{"formula": "ordered MnGa₀.₅Al₀.₅", "sg": "Pmmm", "case": "(110) facet, 8.7 Å film", "xc": "PW91", "remark": "doubtful: it includes the strain energy of another functional's geometry", "surface energy [J/m²]": 1.5}